First-principles data

[EAM (force field)] Ta3Mo in P4/mmm, -1.5% biaxial strain in the (001) plane: mean atomic volume = 17.1 Å3/atom
[PBE] Hf2Mo2C3 in R3m, +1% biaxial strain in the (11-20) plane: length of lattice vector a = 3.236 Å, cell parameter along the c axis = 30.22 Å, mass density = 10.73 g/cm³, average nearest-neighbour interatomic distance = 2.176 Å, minimum first-shell distance around C = 2.045 Å, maximum distance from C to its first-shell neighbors = 2.362 Å
[PBEsol] MgCoO2 in R-3m: length of lattice vector a = 2.941 Å, cell parameter along the c axis = 14.70 Å, mass density = 5.216 g/cm³, average nearest-neighbour interatomic distance = 2.083 Å, minimum first-shell distance around Mg = 2.072 Å, maximum distance from Mg to its first-shell neighbors = 2.072 Å
[PBE] Ga2SbB3N6 in P3m1: mean atomic volume = 9.5 Å3/atom